First-principles data

CH3NCH2 on Mo(321) was studied in rev-vdW-DF2, where its shortest bond from adsorbate C to surface Mo equals 2.32 Å, its shortest bond from adsorbate H to surface Mo equals 2.11 Å, its shortest bond from adsorbate N to surface Mo equals 2.12 Å, its longest C-H bond length within the adsorbate equals 1.15 Å and its longest C-N bond length within the adsorbate equals 1.47 Å.